First-principles data

## tetragonal LaAg₂ (I4/mmm)
PET-OMAD-S (machine-learned potential) results
single-crystal elastic constant C11: 65.32 GPa
single-crystal elastic constant C12: 69.35 GPa
single-crystal elastic constant C13: 62.66 GPa
single-crystal elastic constant C33: 103.7 GPa
single-crystal elastic constant C44: 30.16 GPa